Calculations on TiF4 on α-quartz SiO2(0001) with 9.7 geminal silanols per nm² (coverage 0.70 per nm², intact) with RPBE-D3//r2SCAN+rVV10 (remark: the same calculation in r2SCAN+rVV10 missed its lab check) yield a binding energy to the surface (negative if bound) of -0.41 eV.